Computed values

formula	space group	theory	result
MgMnV(PO₄)₂F₂	P1	r²SCAN+U	mean spins with what they induce (Mn) 5 μB; mean spins with what they induce (V) 1 μB
W₂OF₈	P1	r²SCAN+U+rVV10	energy above hull 36 meV/atom; density 6.12 g/cm³